Calculated properties

Calculations on F on C's site in 4H-SiC in P63mc (4H polytype, charge 0, spin 1/2, on the quasi-cubic site of C, about Cs symmetry, nucleus: Si with 4 C at 1.87 to 1.89 Å, 3.33 Å from the atom with the most spin) with r2SCAN on HSE06 geometries (remark: the isotropic part lacks core polarization) yield an isotropic ²⁹Si hyperfine parameter A<sub>iso</sub> of -44.6 MHz and an anisotropic ²⁹Si hyperfine constant b (A∥ = a + 2b) of -3.65 MHz.
Calculations on HfO<sub>2</sub> (polar orthorhombic Pca2₁) doped with Ca on 6.25% of the cation sublattice and charge-balanced by vacancies on 3.12% of O sites ((111) film at +2% biaxial strain, one quasi-random Hf30Ca2O62 cell) with r2SCAN+rVV10 yield a density (ρ) of 9.760 g/cm³ and an effective polar phonon frequency of 277 cm⁻¹.
Calculations on the reaction Ti(N(CH3)2)2Cl* → Ti(N(CH3)2)2* + Cl* on Al-terminated Al3Ti(110) with harmonic transition-state theory on rev-vdW-DF2 (remark: this method missed its lab check on barriers) yield a log10(k<sub>1</sub>/s⁻¹), forward step, T = 200 °C of 8.0, a log10(k<sub>1</sub>/s⁻¹), forward step, T = 300 °C of 8.8, a log10(k<sub>1</sub>/s⁻¹), forward step, T = 400 °C of 9.5 and a common logarithm of the rate constant of the back reaction in s⁻¹ per site, at 300 °C and unit coverages of 11.6.
Calculations on P42/nmc tetragonal Hf<sub>0.5</sub>Zr<sub>0.5</sub>O<sub>2</sub>, Dy on 6.25% of cation sites, compensating O vacancies on 1.56% of O sites (stress-free, one quasi-random Hf15Zr15Dy2O63 cell) with r2SCAN+rVV10 (remark: this method missed its lab check) yield a direction-averaged clamped-strain static permittivity of 46.9, an ε<sub>min</sub>^S (static, smallest principal value) of 20.7, an intermediate principal static κ at fixed strain of 54.3 and an ε<sub>max</sub>^S (static, largest principal value) of 65.7.
With ωB97M-V//PBE0-D3(BJ), we obtain for the gas-phase reaction Ba(OH)2 → Ba(OH) + OH (remark: not checked against measurements) a bond dissociation energy at 298 K (as an enthalpy) of 448.5 kJ/mol, a reaction free energy at 298 K and 1 bar of 410 kJ/mol, a reaction free energy at 500 K and 1 bar of 384 kJ/mol and a reaction free energy at 700 K and 1 bar of 358 kJ/mol.
Calculations on a Hf atom (bonded to 6 O at 1.99 to 2.71 Å; 2.2 Å from the defect's centre; 0.7 Å into the amorphous HfO2 from the interface) at an O vacancy (charge +2; 0.3 Å into the amorphous Al2O3 from the interface) in a stack of non-crystalline HfO<sub>2</sub> layer over a non-crystalline Al<sub>2</sub>O<sub>3</sub> underlayer with HSE06 ΔSCF (remark: atoms' shifts narrowly missed their lab check; one small model of the interface; includes a wider rearrangement of the stack; atoms move off their sites; the defect has rebonded away from its first site; the frozen core made Hf's shifts 21% too large in test molecules; not converged with the cell's size) yield a Hf 4f binding energy shift relative to the average inside the defect-free amorphous HfO<sub>2</sub> of 0.87 eV.
Calculations on the gas-phase reaction CH3CH(CH3)NHCCH → CH3CHCH2 + CHCNH2 with RPBE//PBE0-D3(BJ) (remark: not checked against measurements) yield an enthalpy change for the reaction at 298 K of 45.5 kJ/mol.
Calculations on a freestanding (010)-oriented HfO<sub>2</sub> thin film 8 cation layers thick, cut from the ferroelectric orthorhombic Pca2_1 phase (polar axis c, with 2 H2O taken up on each face per 26 Å² cell) with HSE06 on r2SCAN+rVV10 geometries (remark: this method missed its lab check; sensitive to the arrangement of H; the k-mesh can miss a band edge) yield an ionisation potential from the bulk valence band maximum averaged over the two faces of 8.05 eV.